First-principles data

Ti3C2Ge MAX phase was studied in PBEsol, where its V/N equals 12.0 Å³/atom.
Within PET-OMat-S (machine-learned potential), TiTa2CN2 in P-3m1, trigonal is found to have a Voigt–Reuss–Hill shear modulus of 128.6 GPa, a Young's modulus (Voigt–Reuss–Hill average) of 335.2 GPa, an elastic modulus C11 of 453.8 GPa, an elastic modulus C12 of 190.1 GPa, an elastic modulus C13 of 217.8 GPa and an elastic modulus C33 of 398.4 GPa.